monoclinic Sr3ZnSi2O8 (C2/c) by r²SCAN => density 4.73 g/cm³, energy above competing phases 32 meV/atom, cohesive energy 5.81 eV/atom
cubic NbPtGa (F-43m) by r²SCAN => density 10.85 g/cm³, energy above competing phases -46 meV/atom, cohesive energy 5.71 eV/atom
tetragonal Sr2AlIrAsO3 (P4/nmm) by r²SCAN => density 7.14 g/cm³, energy above competing phases 30 meV/atom, cohesive energy 5.61 eV/atom, states at Fermi level 0.16 per eV per atom
tetragonal ordered Hg0.5Zn0.5Te (P-4m2) by r²SCAN => density 6.80 g/cm³, energy above competing phases 13 meV/atom, cohesive energy 1.99 eV/atom
trigonal Ra6Zr2Ti3SnO18 (P-3m1) by HSE => density 8.29 g/cm³, energy above competing phases 22 meV/atom
tetragonal KCuS2 (P4/mbm) by r²SCAN => density 3.02 g/cm³, energy above competing phases 41 meV/atom, cohesive energy 3.36 eV/atom
BaVO3 (C2221) by r2SCAN+U => density 5.96 g/cm³, energy above competing phases 59 meV/atom
Cd2In3 (I-43d) by r²SCAN => density 6.88 g/cm³, cohesive energy 1.76 eV/atom, states at Fermi level 0.45 per eV per atom
ScZrN (P-6m2) by r2SCAN+rVV10 => density 5.26 g/cm³, energy above competing phases 88 meV/atom, cohesive energy 6.42 eV/atom, states at Fermi level 0.30 per eV per atom
hexagonal SrZnOS (P63mc) by r²SCAN => density 4.35 g/cm³, energy above competing phases -3 meV/atom, cohesive energy 4.32 eV/atom
triclinic (C2H6)(CH4)(HCl)2(PBrF2) (P1) by r2SCAN+rVV10 => density 1.62 g/cm³, energy above competing phases 43 meV/atom, cohesive energy 3.48 eV/atom
hexagonal Cu4CdSn (P-6m2) by r²SCAN => density 9.07 g/cm³, energy above competing phases 120 meV/atom, cohesive energy 3.20 eV/atom, states at Fermi level 0.16 per eV per atom
trigonal Sb4As2Te3 (P-3m1) by r2SCAN+D4 => density 6.36 g/cm³, energy above competing phases 36 meV/atom, states at Fermi level 0.06 per eV per atom
cubic ScCo (Pm-3m) by r²SCAN => density 5.58 g/cm³, cohesive energy 4.67 eV/atom, states at Fermi level 0.285 per eV per atom
Tl4MgTe7 (P-421m) by r2SCAN+rVV10 => density 7.57 g/cm³, energy above competing phases 86 meV/atom, cohesive energy 2.67 eV/atom, states at Fermi level 0.38 per eV per atom
cubic Nb6InSb (Pm-3) by GGA-PBEsol => density 9.11 g/cm³, energy above competing phases 24 meV/atom, states at Fermi level 1.40 per eV per atom
cubic perovskite LiBaF3 by r²SCAN => density 5.29 g/cm³, energy above competing phases -18 meV/atom, cohesive energy 5.05 eV/atom; vs observed: density 5.237 g/cm³ (cubic, 293 K, X-ray density)
hexagonal SrCu2Al (P63/mmc) by r²SCAN => density 4.75 g/cm³, cohesive energy 3.55 eV/atom, states at Fermi level 0.419 per eV per atom
Ni3Si2 (Cmcm) by r²SCAN => density 6.66 g/cm³, energy above competing phases 72 meV/atom, cohesive energy 5.08 eV/atom, states at Fermi level 0.34 per eV per atom; vs observed: Ni3Si2 (orthorhombic, Cmc21): density 6.71 g/cm³ (calculated from X-ray lattice constants)
monoclinic ZnSi2PN5 (P21) by r²SCAN => density 3.87 g/cm³, energy above competing phases 137 meV/atom, cohesive energy 5.04 eV/atom
trigonal GeSeS (P-3m1) by r²SCAN => density 2.46 g/cm³; vs observed: GeSeS (β): density 3.6 g/cm³ (after shock compression)
orthorhombic FeAs2 (Pnnm) by r²SCAN => density 7.59 g/cm³, energy above competing phases -43 meV/atom, cohesive energy 3.60 eV/atom; vs observed: density 7.38 g/cm³
tetragonal K8TaMo7O24 (P4/mmm) by r²SCAN => density 5.31 g/cm³, energy above competing phases 4 meV/atom, cohesive energy 5.37 eV/atom, states at Fermi level 0.18 per eV per atom
monoclinic ordered ZnSn0.5Si0.5N2 (Pc) by r²SCAN => density 5.88 g/cm³, energy above competing phases 12 meV/atom, cohesive energy 4.27 eV/atom
tetragonal SrTiPd2Sb2 (I-42d) by r²SCAN => density 7.12 g/cm³, energy above competing phases 72 meV/atom, cohesive energy 4.06 eV/atom
triclinic ordered K0.5Na0.5SbSe2 (P1) by r2SCAN+rVV10 => density 4.27 g/cm³, energy above competing phases 30 meV/atom, cohesive energy 3.06 eV/atom
monoclinic In2GaC (P21/c) by r²SCAN => density 5.98 g/cm³, cohesive energy 3.76 eV/atom, states at Fermi level 0.29 per eV per atom
rhombohedral Bi2Te3 (R-3m) by vdW-DF-cx => density 7.71 g/cm³, energy above competing phases 16 meV/atom; vs observed: Bi2Te3 (hexagonal, R-3m): density 7.859 g/cm³ (298 K)
rhombohedral YAgMgTe3 (R3m) by r²SCAN => density 5.13 g/cm³, energy above competing phases 21 meV/atom, cohesive energy 3.65 eV/atom
rhombohedral Rh3Ir2Al5 (R-3m) by r²SCAN => density 10.34 g/cm³, energy above competing phases 1 meV/atom, cohesive energy 5.97 eV/atom, states at Fermi level 0.31 per eV per atom
RbK3O (Cmcm) by GGA-PBEsol => density 1.36 g/cm³, states at Fermi level 0.29 per eV per atom
AuGaO2 (R-3m) by r2SCAN+rVV10 => density 10.42 g/cm³, energy above competing phases 3 meV/atom, cohesive energy 4.51 eV/atom